First-principles data

[B3LYP-D4/C-PCM] third transition state in the aqueous cleavage of the B-O bond of B(OH)2-OPO(OH)2 (a cluster model of borophosphosilicate glass) by water, 3 further explicit waters, in pure water, associative path; at this point: B-O breaks: B-O distance (bond to the leaving group) = 1.880 Å, magnitude of the imaginary frequency = 198 cm-1
[ωB97X-D3(BJ)] protonolysis reaction BCl3(g) + H2O2(g) → BCl2OOH(g) + HCl(g): B-O distance (new bond in the first product) = 1.36 Å, B-O Mayer bond order (new bond in the first product) = 1.39, Hirshfeld charge on the B in the first product = 0.20 e, H-Cl distance (new bond in the second product) = 1.28 Å, H-Cl Mayer bond order (new bond in the second product) = 0.99
[B3LYP-D4/C-PCM] first transition state in the aqueous cleavage of the B-O bond of [B(OH)3-OSiH3]⁻ (a cluster model of borosilicate glass) by water (helped by H3PO4), 3 further explicit waters, etchant at 1 mol/L, dissociative path; at this point: B-O breaks and 2 H transfers: B-O distance (bond to the leaving group) = 1.596 Å, magnitude of the imaginary frequency = 669 cm-1
[B3LYP-D4/C-PCM] the first intermediate in the aqueous cleavage of the B-O bond of B(OH)2-OB(OH)2 (a cluster model of B2O3) by HF, 3 further explicit waters, etchant at 1 mol/L, associative path; at this point: adduct: B-O distance (bond to the leaving group) = 1.449 Å, B-F distance (new bond) = 1.454 Å, angle between the new bond and the bond to the leaving group = 111 degrees
[B3LYP-D4/C-PCM] first intermediate in the aqueous cleavage of the B-O bond of BF2-OSi(OH)3 (a cluster model of borosilicate glass) by HF with H3O⁺, 3 further explicit waters, etchant at 1 mol/L, its parts already together, associative path; at this point: adduct: B-O distance (bond to the leaving group) = 1.429 Å
[B3LYP-D4/C-PCM] third transition state in the aqueous cleavage of the B-O bond of B(OH)2-OPO(OH)2 (a cluster model of borophosphosilicate glass) by water (helped by H3PO4), 3 further explicit waters, etchant at 1 mol/L, associative path; at this point: B-O breaks: B-O distance (bond to the leaving group) = 1.878 Å, magnitude of the imaginary frequency = 196 cm-1
[B3LYP-D4/C-PCM] the third intermediate in the aqueous cleavage of the B-O bond of B(OH)F-OSi(OH)3 (a cluster model of borosilicate glass) by water, 3 further explicit waters, in pure water, associative path; at this point: adduct: B-O distance (bond to the leaving group) = 1.570 Å
[ωB97X-D3(BJ)] product complex of the gas-phase ligand exchange Pt(acac)2 + BH3 → PtH(acac) + BH2OC(CH3)(CHC(CH3)(O)), singlet; acac: acetylacetonate: B-O distance (bond that the reaction forms) = 1.48 Å, B-O Mayer bond order (bond that the reaction forms) = 1.81
[B3LYP-D4/C-PCM] third transition state in the aqueous cleavage of the B-O bond of B(OH)2-OH by H2O2 (keeping its O-O bond), 3 further explicit waters, etchant at 1 mol/L, associative path; at this point: B-O breaks: B-O distance (bond to the leaving group) = 1.936 Å, magnitude of the imaginary frequency = 220 cm-1
[B3LYP-D4/C-PCM] the second transition state in the aqueous cleavage of the B-O bond of B(OH)2-OB(OH)2 (a cluster model of B2O3) by water (helped by H3PO4), 3 further explicit waters, etchant at 1 mol/L, associative path; at this point: B-O breaks and 2 H transfers: B-O distance (bond to the leaving group) = 1.576 Å, magnitude of the imaginary frequency = 683 cm-1
[B3LYP-D4/C-PCM] second transition state in the aqueous cleavage of the B-O bond of B(OH)2-OPO(OH)2 (a cluster model of borophosphosilicate glass) by HF, 3 further explicit waters, etchant at 1 mol/L, associative path; at this point: B-O breaks: B-O distance (bond to the leaving group) = 2.127 Å, magnitude of the imaginary frequency = 122 cm-1
[B3LYP-D4/C-PCM] the intermediate in the aqueous cleavage of the B-O bond of B(OH)2-OSi(OH)3 (a cluster model of borosilicate glass) by acid hydrolysis with H3O⁺, no further explicit waters, etchant at 1 mol/L, associative path; at this point: adduct: B-O distance (bond to the leaving group) = 1.690 Å